1. Ag1 K1 Mn1 Te2 (space group P4/nmm, #129): r2SCAN+rVV10 ΔEf -0.63 eV atom⁻¹
2. F7 Ga1 Pd1 (space group P1̄, #2): r2SCAN+rVV10 ΔEf -2.07 eV atom⁻¹
3. GaSn2Sb (space group Pmn21): r2SCAN+rVV10 ΔEf -0.08 eV atom⁻¹
4. Cr1 In1 S5 Zn2 (space group P3m1, #156): r2SCAN+rVV10 ΔEf -0.91 eV atom⁻¹
5. Ge2 Y1 Zn4 (space group R3̄m, #166): r²SCAN ΔEf -0.18 eV atom⁻¹
6. C1 Hf1 O4 (space group P1, #1): r2SCAN+rVV10 ΔEf -2.58 eV atom⁻¹
7. Cu3 F1 S1 (space group P31c, #159): HSE06+D3 ΔEf -0.57 eV atom⁻¹
8. Fe₂(S₂)(SO₄)₂·22H₂O (space group P1̄, #2): r2SCAN+rVV10 ΔEf -1.09 eV atom⁻¹
9. In1 N5 Zr3 (space group Cmcm, #63): r2SCAN+rVV10 ΔEf -1.41 eV atom⁻¹
10. VRe (space group Pm-3m): r²SCAN ΔEf -0.44 eV atom⁻¹
11. Cs3PrN2 (space group P-421m): r²SCAN ΔEf -0.50 eV atom⁻¹
12. Ge1 O2 Ti1 (space group Cmmm, #65): r2SCAN+U ΔEf -2.28 eV atom⁻¹
13. P2 Ru2 S1 (space group Cmc2₁, #36): r2SCAN+rVV10 ΔEf -0.47 eV atom⁻¹
14. Fr6Te2S (space group Pnma): r2SCAN+rVV10 ΔEf -1.17 eV atom⁻¹
15. O6 Tb1 V1 Zr1 (space group P4/nmm, #129): r²SCAN ΔEf -3.21 eV atom⁻¹
16. Nb3 Ni1 Si2 (space group P2₁/m, #11): r²SCAN ΔEf -0.69 eV atom⁻¹